Simulation summary

When Pd on Si's site next to interstitial H in diamond cubic Si [Fd-3m] (net spin 0 μB at charge +1 and 1 μB at charge 0) is calculated with r2SCAN meta-GGA, the offset ΔQ of the potential energy curve minima for charge states +1 and 0 is 1.94 amu^½ Å and the ΔR_max between charge states +1 and 0 is 0.40 angstrom.

When an interstitial H atom adjacent to C on the O site in monoclinic HfO2 (on the O site with 4 Hf neighbours at a mean 2.20 Å, net spin 1 μB at charge 0 and 0 μB at charge -1, in a metastable form at charge 0) is calculated with DD-r2SCAN (remark: one charge is never the lowest (negative U)), the offset ΔQ of the potential energy curve minima for charge states 0 and -1 is 2.49 amu^½ Å and the ΔR_max between charge states 0 and -1 is 0.20 angstrom.

When an interstitial W atom in 4H-SiC (net spin 1 μB at charge +3 and 0 μB at charge +2) is calculated with HISS, the offset ΔQ of the potential energy curve minima for charge states +3 and +2 is 1.90 amu^½ Å and the ΔR_max between charge states +3 and +2 is 0.12 angstrom.

When Fe on Ga's site in wurtzite GaN [P63mc] (net spin 5 μB at charge 0 and 4 μB at charge -1) is calculated with r2SCAN meta-GGA (remark: one charge would lose its carrier to a band; this level is far from its measurements), the offset ΔQ of the potential energy curve minima for charge states 0 and -1 is 0.83 amu^½ Å and the ΔR_max between charge states 0 and -1 is 0.07 angstrom.

We ran HISS on a native N interstitial in β-Si3N4 (net spin 0 μB at charge +1 and 1 μB at charge 0) and found that its offset ΔQ of the potential energy curve minima for charge states +1 and 0 is 1.07 amu^½ Å and its ΔR_max between charge states +1 and 0 is 0.11 angstrom.

When an interstitial Fe atom in alpha-quartz SiO2 [P3_221] (net spin 3 μB at charge -1 and 2 μB at charge -2, in a metastable form at charge -1) is calculated with HSE06 hybrid DFT, the offset ΔQ of the potential energy curve minima for charge states -1 and -2 is 5.01 amu^½ Å and the ΔR_max between charge states -1 and -2 is 0.50 angstrom.

We ran HSE06 hybrid DFT on N on Ge's site next to Si on Ge's site in diamond-cubic Ge [Fd-3m] (net spin 1 μB at charge 0 and 0 μB at charge -1) and found that its offset ΔQ of the potential energy curve minima for charge states 0 and -1 is 3.72 amu^½ Å and its ΔR_max between charge states 0 and -1 is 0.31 angstrom.

When interstitial F in InGaZnO4 [P2/m] (with its cations ordered, net spin 1 μB at charge 0 and 0 μB at charge -1) is calculated with HSE06 hybrid DFT, the offset ΔQ of the potential energy curve minima for charge states 0 and -1 is 5.18 amu^½ Å and the ΔR_max between charge states 0 and -1 is 0.63 angstrom.